DFT results

Sn3GeSSe7 (space group P3m1), Br substituting for Se (site 6 of 7), 1 in 21 by rev-vdW-DF2 => calculated energy gap between occupied and unoccupied states 0.000 eV
radium fluoride (RaF<sub>2</sub>) (space group No. 225), (110) face, 9.0 Å film by DFT-HSE06 => calculated lowest direct band-gap energy E<sub>dir</sub> 6.919 eV
TiCoSi (space group P-62m), Cd substituting for Si (next to 3 Co and 6 Ti), 1 in 9 by DFT-HSE06 => substitutional energy 4.16 eV
calcite-type BFeO<sub>3</sub>, Sn atom occupying a Fe lattice site (Sn<sub>Fe</sub>), 1 in 8 by DFT-PBEsol (remark: doubtful: the moment doesn't fit the electron count, so bands are partly filled on this k-mesh) => total spin moment per cell 4.347 Bohr magnetons, maximum site-projected spin moment 3.830 Bohr magnetons
Y<sub>2</sub>Zn<sub>2</sub>Al intermetallic (space group No. 127), (100) face, 13.8 Å film by HSE12 => workfunction 2.85 eV
Sc<sub>2</sub>AgGa intermetallic (space group No. 123), (110) face, 11.7 Å film by DFT (LDA) => workfunction 3.99 eV
CN<sub>3</sub>Nb<sub>2</sub>Ta<sub>2</sub> (space group No. 164), (11-20) face, 4.6 Å film by DFT-HSE06 => workfunction 4.05 eV
AgCuAl (space group P21/m), (010) surface, 4.4 Å film by optPBE-vdW (remark: doubtful) => density of states within about 0.2 eV of the Fermi energy 0.569 states/eV per atom
copper nickel vanadium oxide (CuNiV<sub>2</sub>O<sub>7</sub>) (space group No. 9) by DFT-HSE06 => electron band mass 3.18 m₀
EuFe2Si2 (space group I4/mmm) by PET-OMat-S (machine-learned potential) => mean atomic volume 15.8 Å³/atom
Li2YScSe4 (space group P2/m), Hf substituting for Sc, 1 in 4 by r²SCAN+rVV10 => calculated width of the largest electronic gap close to E<sub>F</sub> 1.557 eV, calculated energy gap between occupied and unoccupied states 0.000 eV
niobium ruthenium boride (Nb<sub>2</sub>Ru<sub>6</sub>B) (space group No. 225), (111) face, 9.1 Å film by PET-OMat-S (machine-learned potential) => surface energy per unit area 2.29 J/m^2
tantalum niobium tungsten carbide (TaNb<sub>3</sub>W<sub>2</sub>C<sub>3</sub>) (space group No. 156), neutral Nb-on-Ta antisite defect (Nb<sub>Ta</sub>), 36-atom cell, from the pure elements by MACE-MPA-0 (machine-learned potential) => ΔE<sub>f</sub> 0.19 eV
TiNiSi-type LaPdSn by r²SCAN+SOC => density of states within about 0.4 eV of the Fermi energy 0.659 states/eV per atom
ZrTa<sub>5</sub>Ir<sub>2</sub> intermetallic (space group No. 115) by DFT-r2SCAN => density of states within about 0.4 eV of the Fermi energy 0.502 states/eV per atom, formation energy referenced to the Pm-3n phases of Zr<sub>3</sub>Ir and Ta<sub>3</sub>Ir 20.64 meV per atom
Cd<sub>5</sub>S<sub>8</sub>Te<sub>2</sub>Zn<sub>5</sub> (space group No. 1), Sb atom occupying a Cd lattice site (Sb<sub>Cd</sub>) (site 5 of 5), 1 in 10 by DFT-PBEsol (remark: doubtful: it relaxed to a cell whose proportions differ from the given one's by over 8%) => substitutional energy 2.49 eV
La7Bi3N2 (space group I4/mmm), neutral La vacancy (site 3 of 3), 24-atom cell by DFT-HSE06 => density of states within about 0.4 eV of the Fermi energy 0.551 states/eV per atom
Al2Si2O7 (space group P21/c), neutral Al vacancy, 44-atom cell by DFT-PBEsol => total spin moment per cell 3 Bohr magnetons, maximum site-projected spin moment 0.601 Bohr magnetons
M'-LuO<sub>4</sub>Ta (space group No. 13), Nb atom occupying a Lu lattice site (Nb<sub>Lu</sub>), 1 in 4 by PET-OMat-S+D3(BJ) (machine-learned potential) => substitutional energy 5.56 eV
Ti<sub>2</sub>AgAu<sub>3</sub>Ga<sub>2</sub> intermetallic (space group No. 99) by DFT-r2SCAN => ρ 11.47 g/cm3, ⟨d<sub>NN</sub>⟩ 2.804 Å, length of lattice vector a 4.292 Å, length of lattice vector c 7.341 Å, mean nearest-neighbour (NN) distance of gold for a coordination number of 12 2.892 Å, mean nearest-neighbour (NN) distance of silver for a coordination number of 12 2.902 Å
LaAg<sub>9</sub>Zn<sub>3</sub> intermetallic (space group No. 2), Cd atom occupying an Ag lattice site (Cd<sub>Ag</sub>) (10-fold site), 1 in 18 by DFT (LDA) (remark: doubtful: it includes the strain energy of another functional's geometry) => substitutional energy 0.00 eV
hafnium palladium silicide (Hf<sub>2</sub>PdSi<sub>2</sub>) (space group No. 127), Zr atom occupying a Hf lattice site (Zr<sub>Hf</sub>), 1 in 12 by DFT-r2SCAN => substitutional energy -0.19 eV
Ti<sub>3</sub>Zn<sub>2</sub>Ga intermetallic (space group No. 65), (100) face, 7.9 Å film by HSE12s+SOC => workfunction 4.08 eV
calcium tin oxide (Ca<sub>6</sub>Sn<sub>2</sub>O) (space group No. 225), neutral O vacancy defect (Vac<sub>O</sub>), 36-atom cell by DFT-r2SCAN => calculated width of the largest electronic gap close to E<sub>F</sub> 0.376 eV, calculated energy gap between occupied and unoccupied states 0.376 eV